[GGA-PBE] ZrMoS4 [P-6m2, no. 187], neutral antisite S on the Mo sublattice (SMo), supercell size: 24 atoms, reference: pure elements (remark: doubtful: it includes the strain energy of another functional's geometry): defect formation enthalpy ΔHf = 5.0 eV